Calculated properties

[PBEsol+DMFT] VNb2N3 [Cm, no. 8]: largest persistent d-electron local moment in the paramagnet = 0.070 μB, highest instantaneous on-site magnetic moment of the d electrons = 1.676 μB, quasiparticle mass enhancement 1/Z = 1.179
[PBEsol+DMFT] CV2 [P-3m1, no. 164]: largest persistent d-electron local moment in the paramagnet = 0.104 μB, highest instantaneous on-site magnetic moment of the d electrons = 1.770 μB, quasiparticle mass enhancement 1/Z = 1.213